ScOBr (space group Pmmn, No. 59), two-dimensional crystal, thickness of 3 layers by HSE06+D3(BJ) -> computed E_g 4.80 eV
Ba2AgSbO6 (space group I4/m), (100) surface, 5.6 Å film by HSE03 -> computed E_g 1.24 eV
TiGeO4, thin film exposing the (100) face, ~9 Å thick, indexed on the ordered crystal's axes by HSE -> computed E_g 4.14 eV
KSbF6 (space group Fm-3m, No. 225) by r²SCAN -> computed E_g 6.25 eV
PtSeTe (space group C2/m), (010) surface, 6.0 Å film by HSE -> computed E_g 0.00 eV
(110)-oriented Mg2Au3Bi surface (space group P4/mmm, No. 123), film thickness 4.7 Å by HSE12s -> computed E_g 0.00 eV
(100)-oriented Hf2PdSi2 surface (space group C2/m, No. 12), film thickness 17.9 Å by HISS -> computed E_g 0.00 eV
Y3AuZn2 (space group P4/mmm), (110) surface, 10.0 Å film by GGA-PBEsol -> computed E_g 0.00 eV
Hf2Al (space group I4/mcm), (100) surface, 6.8 Å film by BLYP -> computed E_g 0.00 eV
Pb4SSeTe2 (space group Pmmm) by HSE -> computed E_g 0.50 eV
(110)-oriented Rh8Pd surface (space group I4/mmm, No. 139), film thickness 11.4 Å by WC -> computed E_g 0.00 eV
V4Pd5 (space group I4/mmm), (001) surface, 7.4 Å film by HISS -> computed E_g 0.00 eV
(10-11)-oriented PtAg surface (space group P-3m1, No. 164), film thickness 9.3 Å by HSE -> computed E_g 0.00 eV
(001)-oriented Ca4In2O surface (space group I4_1/amd, No. 141), film thickness 13.7 Å by r²SCAN -> computed E_g 0.00 eV
GeSi3 (space group I-42d), (110) surface, 7.8 Å film, hydrogen-capped by HSEsol+SOC -> computed E_g 1.78 eV
(110)-oriented La3RhSe2 surface (space group I4/mmm, No. 139), film thickness 12.1 Å by r²SCAN -> computed E_g 0.00 eV
(11-20)-oriented PbCdSnS3 surface (space group P3m1, No. 156), film thickness 8.1 Å by MS0 -> computed E_g 1.64 eV
ZrMoSi (space group Pnma, No. 62) by r²SCAN -> computed E_g 0.00 eV
(001)-oriented PbSn2S2Se surface (space group Cmc2_1, No. 36), film thickness 8.8 Å by HISS -> computed E_g 1.55 eV
KBr (space group R3m, No. 160) by DSH -> computed E_g 7.59 eV; vs lab value: KBr (Fm-3m): band gap 7.6 eV
GaI2 (space group C2) by HSE -> computed E_g 3.48 eV
(001)-oriented Zr2Ag4Zn3 surface (space group Fmmm, No. 69), film thickness 20.1 Å by TASK -> computed E_g 0.00 eV
ScSeCl (space group Pmmn, No. 59) by evGW0@r²SCAN -> computed E_g 3.25 eV
TlAt (space group Fm-3m), (001) surface, 7.0 Å film by HSE (remark: doubtful: the k-points may have missed a band edge, or a crossing of bands) -> computed E_g 2.93 eV
(11-20)-oriented InGaTe surface (space group P3m1, No. 156), film thickness 6.2 Å by GGA-PBEsol -> computed E_g 0.00 eV
VO2(R), (101) surface plane, film thickness 9.5 Å by HSE (remark: doubtful) -> computed E_g 0.80 eV; vs lab value: bulk VO2 (phase not stated): band gap 0.6 eV (approximate value)
Er2O2Se (space group P-3m1) by HSE (remark: doubtful: the run may have ended in a false, metastable or unconverged electronic or spin state) -> computed E_g 0.00 eV
Mg2La3Ag (space group P4/mmm), (110) surface, 11.0 Å film by HSE -> computed E_g 0.00 eV
(10-10)-oriented Zr3Rh2PdAl3 surface (space group P-62m, No. 189), film thickness 12.3 Å by rev-vdW-DF2 -> computed E_g 0.00 eV
Mg8Ga2SnPb (space group I4/mmm, No. 139) by GGA-PBEsol -> computed E_g 0.00 eV
Nb2CSb (space group R-3m) by HSE -> computed E_g 0.00 eV
Al2Te3 (space group I41md) by GW (G₀W₀@r²SCAN) -> computed E_g 2.87 eV; vs lab value: Al2Te3 (phase not stated): band gap 2.5 eV